{"formula": "rutile SnO2", "sg": "P42/mnm", "case": "Sb on Sn's site next to a vacancy of Sn, charge -2, spin 1/2, about C1 symmetry, nucleus: Sn with 6 O at 2.06 to 2.07 Å, 3.56 Å from the atom with the most spin", "xc": "DD-PBE0 on HSE06 geometries", "remark": "not fully relaxed; the isotropic part lacks core polarization", "isotropic ¹¹⁹Sn hyperfine coupling a [MHz]": 23.4, "axial ¹¹⁹Sn hyperfine coupling b (A∥ = a + 2b) [MHz]": -0.86}